compound	case	theory	remark	result
a-GaZnO (Ga:Zn = 2:1)	metal with a share of the trapped electrons at interstitial H (charge -1; with two electrons trapped on metals)	HSE06 ΔSCF on r²SCAN geometries	not checked against measurements; a learned potential made the glass; without the cell's charged background, about 0.2 eV higher per unit of positive charge; some sites may ionize in a larger cell; some sites aren't minima in HSE06; most sites include a lasting rearrangement of the glass	site-averaged Zn 2p CLS (21 Zn sites, site BE minus mean Zn BE in the defect-free film) -0.35 eV; ΔEB(Zn 2p) relative to the Zn average in the defect-free film (minimum of 21 Zn sites) -1.10 eV; highest Zn 2p core-level shift among 21 Zn sites, relative to the mean Zn 2p binding energy of the defect-free film 0.31 eV; Zn 2p core-level shift (CLS) averaged over the 3 sites with 2 O as bonded neighbours and referenced to the mean Zn binding energy in the defect-free film -0.23 eV; Zn 2p core-level shift (CLS) averaged over the 18 sites with 3 O as bonded neighbours and referenced to the mean Zn binding energy in the defect-free film -0.37 eV
a-InZnO (In:Zn = 2:1)	Zn atom (neighbours O at 1.91, 2.03 and 2.05 Å; H at 1.67 Å; nearest metal Zn at 2.84 Å; 1.67 Å from the defect) at interstitial H (charge -1; as H on metal; nearest metals Zn at 1.7 Å, In at 2.1 Å, In at 3.0 Å, Zn at 3.3 Å and In at 3.9 Å)	r²SCAN ΔSCF	not checked against measurements; a learned potential made the glass; usually not the lowest form at this charge; without the cell's charged background, about 0.2 eV higher per unit of positive charge	Zn 2p binding energy relative to the average for zinc in the defect-free film -0.05 eV